First-principles data

At the rev-vdW-DF2 level, SiCl4 on Ru/Si-terminated CsCl-type RuSi(110) precovered with 12.3 F atoms per square nanometre (0.97 nm² cell) (remark: the surface itself rearranges; the layer rearranges into a lower form than its reference; an adsorbed state may be short-lived; the layer has a lower arrangement that the search missed; may include a further rebuilding of the surface) shows a net Bader charge on the adsorbate of 0.04 e, a work function change on adsorption of -0.11 eV and a highest harmonic wavenumber of the adsorbate of 594 cm-1.